O3-sodium cobalt oxide(101̄1) (R3̄m), no spin; r²SCAN+rVV10; surface formation energy: 1.84 J/m^2
hexagonal Mn₃Pt(202̄1) (P6₃/mmc); DFT (r2SCAN); surface formation energy: 1.61 J/m^2
RbHg3Cd3GeAs3S12 (R3), (10-11) surface; DFT (r2SCAN); surface formation energy: 0.36 J/m^2
monoclinic V₂WO₈(201) (Cm); r²SCAN+rVV10 (remark: may be polar); surface formation energy: 0.84 J/m^2
cubic ZnIn₆As₄Se₄(331) (F4̄3m); r²SCAN+rVV10 (remark: may be polar); surface formation energy: 0.78 J/m^2
monoclinic lutetium oxysulphate (Lu₂O₂(SO₄)) (C2/c), (110) surface; DFT (r2SCAN); surface formation energy: 1.00 J/m^2
orthorhombic Sc₆Au₅(012) (Immm); DFT (r2SCAN); surface formation energy: 1.27 J/m^2
CaGeN2 (P41212), (100) surface; DFT (r2SCAN); surface formation energy: 1.05 J/m^2
orthorhombic YBiAl₂O₆(100) (Pmc2₁); DFT (r2SCAN); surface formation energy: 0.85 J/m^2
Ag2PdO3 (P63cm), (21-30) surface; DFT (r2SCAN) (remark: perhaps lowered by a distortion); surface formation energy: 0.74 J/m^2
C15 YCo₂(100); DFT (r2SCAN); surface formation energy: 1.55 J/m^2
orthorhombic aluminum fluoride oxide (AlOF) (Cmcm), (011) surface; DFT (r2SCAN); surface formation energy: 1.07 J/m^2
trigonal Hf₃TeS₅(101̄0) (P31m); r²SCAN+rVV10; surface formation energy: 0.96 J/m^2
rhombohedral V₂CH(101̄7) (R3̄m); DFT (r2SCAN); surface formation energy: 2.44 J/m^2
Li2MgGa (P4/nmm), (113) surface; DFT (r2SCAN); surface formation energy: 0.86 J/m^2
orthorhombic AlVS₄(310) (I222); r²SCAN+rVV10; surface formation energy: 0.15 J/m^2
hexagonal RbYTe₂(101̄0) (P6₃/mmc); DFT (r2SCAN); surface formation energy: 0.37 J/m^2
tetragonal KAu₈Ga₁₄(107) (I4/mmm); r²SCAN+rVV10; surface formation energy: 0.92 J/m^2
magnesium metasilicate ilmenite(0001); DFT (r2SCAN); surface formation energy: 1.22 J/m^2
trigonal Mg₄Cd₂SeS₅(112̄1) (P3m1); DFT (r2SCAN); surface formation energy: 0.61 J/m^2
Th3P4 (I-43d), (100) surface; DFT (r2SCAN) (remark: may be polar); surface formation energy: 1.29 J/m^2
hexagonal Ba₆PtGeBi(123̄0) (P6̄); DFT (r2SCAN) (remark: perhaps lowered by a distortion); surface formation energy: 0.41 J/m^2
hexagonal Li₂MgGa₄(101̄0) (P6₃/mmc); DFT (r2SCAN); surface formation energy: 0.76 J/m^2
calcite-type iron(III) borate(101̄4); r²SCAN+U; surface formation energy: 0.86 J/m^2